DFT results

According to r2SCAN+D4, InGaS2 in P6_3mc has an energy of formation of -0.76 eV/atom.
According to HSE06@PBE, GeSi2N4 in P2_1/m has a calculated smallest direct gap of 5.384 eV.
At the PET-OMat-S (machine-learned potential) level, the (0 1 0) surface of CoNiB2 in Amm2 (4.3 Å thick film) shows a surface energy of 2.78 J/m2.
At the PBE+D3 level, a free-standing 2D crystal of InTe in P6_3/mmc (3-layer slab) shows an electron affinity of 4.23 eV.
According to PET-MAD-S 1.6+D3(BJ) (machine-learned potential), LiAgBi2I8 in C2/m has an elastic Debye temperature of 114.0 K.
At the optB88-vdW level, a neutral Mo-on-S antisite (site 3 of 3) in Mo2S3Se in P3m1 (24-atom cell, from the pure elements) (remark: doubtful: it includes the strain energy of another functional's geometry) shows a defect formation energy of 5.15 eV.
According to DFT (PBE), FeB-type TiSi has a volume of 14.9 Å³/atom.
According to DFT (PBEsol), the neutral oxygen interstitial in Sc2InN3 in Immm (biaxial ε∥ = +2.4% in (001) ({110} in cubic indices), 30 atoms/cell) has a calculated widest gap near the Fermi level of 1.090 eV and a calculated gap between filled and empty levels of 1.090 eV.
At the PET-OMat-S (machine-learned potential) level, Al substituting for Ni in CoNi3Si8 in Pm-3m (1 in 6) shows a substitution energy of 3.02 eV.
According to DFT-LDA, arsenic replacing silicon in D03 Fe3Si (site fraction 1/8) (remark: doubtful: the average over energy may be far from the value at the Fermi level itself, and can even change the other way) has a spin polarisation near the Fermi level of 21.96 %.
At the MACE-MPA-0 (machine-learned potential) level, the neutral arsenic vacancy in rock-salt ZrAs (supercell of 32 atoms, under zirconium-rich conditions) shows a defect formation energy of 0.47 eV.
At the DFT (PBE) level, the (1 1 0) surface of rutile ZnF2 (13.6 Å thick film) shows a calculated band gap of 3.04 eV. When bulk ZnF2 (P42/mnm) is measured, the band gap is 7.0 eV.